Computed values

PBEsol+D3(BJ) gives Na₂Ba₂H₃F₃ (space group P4̄m2, tetragonal) (at 12 GPa) an electron effective mass of 0.84 m_e.